DFT results

* CoCuFe4O8 (space group F-43m): PBE (remark: doubtful: it includes the strain energy of another functional's geometry) energy of mixing from CuFe2O4 and CoFe2O4 in the I41/amd structure -5.226 meV/atom